Simulation summary

## MgV₂O₃ (space group No. 12)
r2SCAN+rVV10 results
calculated E_gap: 1.69 eV

## Ba₂MnUO₆ (space group No. 225)
r2SCAN+U results
density: 7.22 g/cc
E_hull (compound itself excluded from the hull): -35 meV/atom

## EuPSe₃ (space group No. 14)
PBE results
density: 5.21 g/cc
E_hull (compound itself excluded from the hull): -56 meV/atom
atomization energy per atom: 3.60 eV/atom

## KHfIO₆ (space group No. 129)
r2SCAN results
calculated E_gap: 2.55 eV

## Ho₂ThAsSe₂ (space group No. 71)
r2SCAN results
remark: 4f levels left out
calculated E_gap: 0.00 eV

## NiCoFeO₄ (space group No. 74)
r2SCAN+U results
E_f: -1.37 eV/atom

## NaAg₄Mn₂Cl₁₂ (space group No. 10)
r2SCAN+U+rVV10 results
total magnetic moment per atom: 0.37 μB/atom

## Sr₂AlSbO₆ (space group No. 139)
r2SCAN results
volume per atom: 11.8 A^3/atom